Computed values

compound, symmetry, method, mean imaginary dielectric constant ε₂ due to interband transitions at wavelengths of 800 to 2500 nm
Ag2Au3Ga, C2/c, DFT (r2SCAN), 45
Ti3Si, Pmmn, DFT (r2SCAN), 42
CaRh₂Sb₂, #12, DFT (r2SCAN), 18
ordered RhGa₀.₂Al₀.₈, #123, DFT (r2SCAN), 19
KTl₂Sb, #63, r2SCAN+rVV10, 15
Pd₂O₃, #65, DFT (r2SCAN), 14
La₂Ir₅B₄, #69, DFT (r2SCAN), 18
CaCuGa₂Al, #119, DFT (r2SCAN), 18